Computed values

Cd2PI in R3m, (11-20) surface, 8.7 Å film | HSE06@PBE | ionization potential: 5.77 eV